* orthorhombic GeO<sub>2</sub> (#40), holes: HSE06 + SOC (remark: The holes are so heavy that they may hop rather than move in bands, which the calculation assumes) thermoelectric power at 900 K and a carrier density of 1e+18 cm⁻³ 923 μV/K, thermoelectric power at 900 K and a carrier density of 1e+19 cm⁻³ 725 μV/K, thermoelectric power at 900 K and a carrier density of 1e+20 cm⁻³ 527 μV/K, thermoelectric power at 900 K and a carrier density of 1e+21 cm⁻³ 329 μV/K
* orthorhombic Ba<sub>2</sub>OBr<sub>2</sub> (#72), holes: r2SCAN + SOC thermoelectric power at 900 K and a carrier density of 1e+18 cm⁻³ 828 μV/K, thermoelectric power at 900 K and a carrier density of 1e+19 cm⁻³ 630 μV/K, thermoelectric power at 900 K and a carrier density of 1e+20 cm⁻³ 432 μV/K, thermoelectric power at 900 K and a carrier density of 1e+21 cm⁻³ 236 μV/K